{"formula": "hexagonal CuCo", "sg": "P-6m2, No. 187", "case": "(10-10) in-plane biaxial strain of -0.8%", "xc": "CHGNet 0.3.0 (machine-learned potential)", "energy relative to the unstrained structure [meV/atom]": 0.963, "mean in-plane normal stress in the tension-positive convention [GPa]": -1.649}